Calculated properties

compound; space group; method; calculated least direct gap with spin-orbit coupling [eV]
BiCuO2; C2/m, monoclinic; r²SCAN; 1.42